Computed values

formula; symmetry; functional; closest Cu–Cu contact distance [angstrom]; shortest Cu–In distance [angstrom]; shortest Sr–Cu distance [angstrom]
Sr2Cu2In; C2/c, no. 15; r2SCAN meta-GGA; 2.52; 2.81; 3.22